Calculated properties

r²SCAN+rVV10 with HSE06 band edges predicts that Fm-3m PbSe(100) on Pnma GeS(100), fit 2 has a valence band offset ΔEv (positive if lower in GeS) of 0.313 eV and a conduction band offset ΔEc (positive if lower in GeS) of -1.07 eV.
r²SCAN+rVV10 gives barium zirconate (100)/Sr3Ti2O7(001) a work of separation (WoS) of 1.28 J/m^2, a shortest interatomic distance across the interface of 2.23 Å and a potential step due to the interface dipole of 1.73 eV.
r²SCAN+rVV10 predicts that zirconium dodecaboride (100)/GST(0001) (remark: this method failed a lab check: work of separation) has a work of separation (WoS) of 0.784 J/m^2.
r²SCAN+rVV10 with HSE06 band edges gives the Ag2GeS3(100)/hexagonal cadmium selenide (10-10) interface a valence band offset ΔEv (positive if lower in CdSe) of 0.0188 eV and a conduction band offset ΔEc (positive if lower in CdSe) of 0.182 eV.
r²SCAN gives the thallium/zinc sulfide (001) metal-semiconductor junction a specific interface energy γi of 0.265 J/m^2.
r²SCAN+rVV10 gives ZrMo2(110)/yttrium niobate (010) a shortest interatomic distance across the interface of 2.01 Å and a potential step due to the interface dipole of -0.330 eV.
r²SCAN+rVV10 gives lanthanum niobate (22-1)/thallium(III) fluoride (101) a work of separation (WoS) of 1.52 J/m^2, a shortest interatomic distance across the interface of 2.10 Å and a potential step due to the interface dipole of -0.520 eV.
r²SCAN+rVV10 with HSE06 band edges gives Pm-3m HoTl(100) on Amm2 BaTiO3(100) (remark: this method failed a lab check: a barrier's change between two metals on one substrate; 4f levels left out) an Ec − EF at the interface of 0.159 eV and an EF − Ev at the interface of 3.36 eV.
r²SCAN+rVV10 predicts that iridium oxide (110)/tetragonal lead titanate (100) (remark: this method failed a lab check: work of separation) has a work of separation (WoS) of 1.96 J/m^2.
r²SCAN+rVV10 gives Mg2NF(001)/DyNiSb(100) a work of separation (WoS) of 1.06 J/m^2, a shortest interatomic distance across the interface of 1.95 Å and a potential step due to the interface dipole of -1.47 eV.
r²SCAN+rVV10 predicts that Cu6Sn5(001)/strontium oxide (100) (remark: this method failed a lab check: work of separation) has a work of separation (WoS) of 0.875 J/m^2.
a dielectric-dependent hybrid with spin–orbit coupling gives Sr0.5Pb0.5GeO3/NaTa0.5Nb0.5O3 on Sr0.5Pb0.5GeO3(001) (remark: this method failed a lab check: barrier for electrons) a conduction band offset ΔEc (positive if lower in Sr0.5Pb0.5GeO3) of 1.49 eV.
r²SCAN+rVV10 gives magnesium diboride (0001)/tin diselenide (0001), coincidence cell 2 a shortest interatomic distance across the interface of 2.34 Å and a potential step due to the interface dipole of -1.02 eV.
r²SCAN+rVV10 gives I-42m Cu2CdSiTe4(001) on Pnma MoO3(100) a work of separation (WoS) of 0.392 J/m^2, a shortest interatomic distance across the interface of 1.89 Å and a potential step due to the interface dipole of -2.05 eV.
r²SCAN+rVV10 gives aluminum(111)/selenium(10-10) (remark: this method failed a lab check: work of separation) a work of separation (WoS) of 1.42 J/m^2.
r²SCAN+rVV10 with HSE06 band edges predicts that the indium monoselenide (0001) (P63/mmc)/gallium phosphide (111)B interface has a valence band offset ΔEv (positive if lower in GaP) of -1.11 eV and a conduction band offset ΔEc (positive if lower in GaP) of -2.20 eV.
r²SCAN+rVV10 with HSE06 band edges predicts that the magnesium silicon nitride (010)/rubidium sulfide (111) interface has a valence band offset ΔEv (positive if lower in Rb2S) of -0.524 eV and a conduction band offset ΔEc (positive if lower in Rb2S) of 2.10 eV.
r²SCAN+rVV10 gives F-43m SiC(110) on R-3c LaAlO3(11-20) a work of separation (WoS) of 3.23 J/m^2, a shortest interatomic distance across the interface of 1.68 Å and a potential step due to the interface dipole of 1.95 eV.
r²SCAN+rVV10 with HSE06 band edges gives the PZT 50/50 (110) [perovskite (100)]/zirconium oxysulfide (100) interface a valence band offset ΔEv (positive if lower in ZrOS) of -0.965 eV.
r²SCAN+rVV10 with HSE06 band edges predicts that the yttrium tetraboride (110)/tantalum(V) nitride (001) interface (remark: this method failed a lab check: a barrier's change between two metals on one substrate) has an Ec − EF at the interface of 0.191 eV and an EF − Ev at the interface of 2.04 eV.
r²SCAN+rVV10 with HSE06 band edges gives Fm-3m ScN(100) on P63mc GaN(10-10) a valence band offset ΔEv (positive if lower in GaN) of 1.28 eV and a conduction band offset ΔEc (positive if lower in GaN) of -0.998 eV.
r²SCAN+rVV10 gives tin(110)/SrZnF4(101) a shortest interatomic distance across the interface of 2.10 Å and a potential step due to the interface dipole of -0.359 eV.
r²SCAN+rVV10 gives Bi2GeO5(100)/cadmium oxide (100) a work of separation (WoS) of 1.29 J/m^2, a shortest interatomic distance across the interface of 2.17 Å and a potential step due to the interface dipole of 0.251 eV.
DD-RSH-CAM with spin-orbit coupling gives CaSc2Te4 (Pnma) a calculated band gap Eg of 1.03 eV.